hybrid DFT (HSE06) run on SrCa2F6 in P-31m finished: calculated smallest direct gap = 8.847 eV